* a-In-Zn-O (cation ratio In:Zn = 1:1), O vacancy (charge +1; the missing O was bonded to 2 In and 1 Zn; nearest metals In at 1.9 Å, In at 2.0 Å, Zn at 2.1 Å, Zn at 3.4 Å and Zn at 3.4 Å): HSE06 on r²SCAN geometries (remark: not checked against measurements; a learned potential made the glass; it may ionize in a larger cell; this form is never the stable one in HSE06) overall ESR hyperfine broadening from In, Ga and H nuclei (standard deviation σ) 337.8 mT, residual In, Ga and H hyperfine-induced ESR width without the dominant nucleus (SD of the full spectrum about its centre) 71.1 mT, spin delocalization (participation ratio, fraction of the ~160-atom cell) 0.051
* TiSi (Pnma), (001) surface, outer planes as cut: Si/Ti/Ti/Si at depths of 0.0/0.1/1.4/1.5 Å, axes: 6.5 × 3.6 × 5.0 Å: optB88-vdW//rev-vdW-DF2 (remark: not checked against measurements) surface energy per unit area 2.50 J m-2
* gas-phase reaction Al(C2H5)2Cp → AlH(C2H5)Cp + C2H4: r²SCAN+rVV10//PBE0-D3(BJ) (remark: the same calculation in ωB97M-V missed its lab check) enthalpy of reaction at 298 K 125.6 kJ mol⁻¹
* reaction [TaO(OH)₃(H₂O)₂] + C₃H₇NO₂ ⇌ [Ta(C₃H₇NO₂)(OH)₅] + H₂O in aqueous solution, ligand, in any protonation state: β-alaninate: ωB97M-V/SMD//B3LYP-D4 with 12 explicit outer waters (remark: not checked against measurements, and ωB97M-V/SMD's mean absolute error on binding constants is 1.8 log units) decadic logarithm of Keq at 25 °C 1.4, ΔrG⦵(25 °C) -8.0 kJ mol⁻¹
* Mo(CH3C(CH2)(CH3)N)((CH3)3CN) adsorbed on Mo(110): rev-vdW-DF2 (remark: a ligand is bound by another atom than usual) Bader charge on the adsorbate (net) -1.99 e, work function change upon adsorption at one adsorbate per 1.75 nm² -0.99 eV, highest harmonic vibrational frequency of the adsorbate 3006 1/cm
* underdense amorphous InGaZnO₄ of density 5.24 g/cm³, Zn atom (bonded to 4 O at 1.92 to 2.07 Å), quenched structure 5, no defects: r²SCAN (remark: such values missed their lab check; a learned potential made the glass) C_Q (e²qQ/h) of ⁶⁷Zn -15.6 MHz, electric field gradient asymmetry parameter 0.53
* amorphous In-Ga-Zn oxide (In:Ga:Zn = 2:1:2), In atom (bonded to 5 O at 2.08 to 2.16 Å), defect-free, quenched sample 2: r²SCAN with semicore states (remark: such values missed their lab check, which had only other elements; a learned potential made the glass) C_Q(¹¹⁵In) 124 MHz
* a shorted capacitor of tetragonal (P4mm) KNbO3 (001) between SrO-ended SrRuO3(001) electrodes, 17 cation planes thick, ending in NbO2, cubic perovskite SrRuO3 strained to fit the film, abrupt single-domain model: PBEsol on r²SCAN+rVV10 geometries (remark: the same calculation in HSE06 missed its lab check; carriers spilled into the film in r2SCAN+rVV10, so barriers and fields reflect a pinned band edge, not the interface) electron Schottky barrier height with polarization pointing away from the interface 0.03 eV, Schottky barrier for electrons ΦBn (P toward the contact) -0.50 eV, Schottky barrier for holes ΦBp (P away from the contact) 1.52 eV, depth of the valence-band maximum below the electrode Fermi level (P toward the interface) 2.05 eV
* Si(110) with adsorbed H covering the rest of the surface, band of the bend of SiH bonded to three Si (mixed with the bend of SiH bonded to Ge and two Si; one mode per cell) at the reacting site before the step SiH2Cl2(g) → SiHCl2* + H* (at two bonded surface atoms (bare Ge and bare Ge)), supercell cross-section 1.3 nm²: rev-vdW-DF2 (remark: not checked against measurements) absolute IR intensity A per cell (E-field perpendicular to the surface) 0.0 km/mol
* gas-phase dissociation n-Si4H10 → SiH3SiHSiH2SiH3 + H, parent molecule: tetrasilane: CCSD(T)//ωB97X-D3(BJ) (remark: not checked against measurements) bond dissociation energy (BDE) at 0 K 3.65 eV
* free-standing (011) slab of polar orthorhombic (Pca21) HfO₂ with 8 cation layers, P ∥ c, OH⁻(ads) on the P+ face and H⁺(ads) on the P− face, 1 of each per 37 Å² cell: r²SCAN+rVV10 (remark: not checked against measurements; sensitive to the arrangement of H; the k-mesh can miss a band edge) electron affinity χ of the positively poled surface, referenced to the bulk conduction band minimum 2.49 eV, bulk-referenced electron affinity (negative polarization face) 1.17 eV
* Si(110) surface with its remaining dangling bonds terminated by H, reaction GeH3* → GeH* + H2(g) (elimination from an adsorbed fragment; the group's H leaves with one of its own H atoms) at two bonded surface atoms (Ge-GeH3 and Ge-H), periodic surface cell, 1.25 nm²: ωB97M-V//r²SCAN+rVV10 (remark: not checked against measurements; a higher saddle may lie on the way; the saddle covers only part of the step; the surface rearranged as it relaxed) forward reaction barrier, Ea,fwd 1.89 eV, backward barrier from the adsorbed products 0.46 eV